DFT results

[PBEsol] molybdenum diarsenide (C2/m), initial structure: C2/m: formation enthalpy = -0.31 eV per atom
[r2SCAN] Zr3TiTa4Si4 (I4mm): formation enthalpy = -0.70 eV per atom
[WC] Sr₂AuP (R3m): formation enthalpy = -0.81 eV per atom
[PBEsol] In₂B₂AsBi₃ (C2): formation enthalpy = 0.40 eV per atom
[PET-OMAD-S (machine-learned potential)] Ca₂Mg₃Cu (R-3m): formation enthalpy = -0.06 eV per atom
[HSE06] CsIrS2 (P-3m1) (remark: doubtful: it includes the strain energy of another functional's geometry): formation enthalpy = -0.79 eV per atom
[r2SCAN+SOC] MoGaAs (P4/nmm): formation enthalpy = -0.27 eV per atom
[MS1] L12 VNi₃ (Pm-3m): formation enthalpy = -0.18 eV per atom
[r2SCAN+rVV10] ZrTeS4 (P2/m): formation enthalpy = -0.92 eV per atom
[PBEsol] CsBiS₂ (R3m): formation enthalpy = -0.81 eV per atom
[HSE06] TaAgCo4 (F-43m) (remark: doubtful): formation enthalpy = 0.01 eV per atom
[WC] Ba₂CdSbO₆ (Fm-3m) (remark: doubtful: it includes the strain energy of another functional's geometry): formation enthalpy = -1.94 eV per atom
[PBEsol] GaScIn₂N₄ (Cmmm): formation enthalpy = -0.39 eV per atom
[r2SCAN-L] AgAuZnSiSe₄ (I-4): formation enthalpy = -0.31 eV per atom
[PET-OMAD-S (machine-learned potential)] Cd₃ZnSeTe₃ (Pmm2): formation enthalpy = -0.43 eV per atom
[optB86b-vdW] CaPdPtGe2 (I-4m2): formation enthalpy = -0.73 eV per atom
[r2SCAN] Pb₂CdS₂Se (P-3m1): formation enthalpy = -0.66 eV per atom
[SevenNet-0 (machine-learned potential)] AuAl (Pnma) (remark: doubtful: it relaxed to a cell whose proportions differ from the given one's by over 8%): formation enthalpy = -0.41 eV per atom [observed: AuAl (phase not stated): formation enthalpy = -18.5 kcal/mol (298 K)]
[RPA@r2SCAN] BeCuP (F-43m): formation enthalpy = -0.16 eV per atom
[PBEsol+D3] Au₂CdSiSe₂Te₂ (C2) (remark: doubtful: it includes the strain energy of another functional's geometry): formation enthalpy = -0.12 eV per atom
[RPA@r2SCAN] Ca₂HgSi (Fm-3m): formation enthalpy = -0.44 eV per atom
[HSE06] Sr₂IrNiO₆ (I4/m): formation enthalpy = -1.80 eV per atom
[vdW-DF-cx] Ag₄I₃Cl (Pm-3m) (remark: doubtful: it includes the strain energy of another functional's geometry): formation enthalpy = -0.37 eV per atom
[MS-B86bl] InAl4NAs4 (Imm2): formation enthalpy = -0.40 eV per atom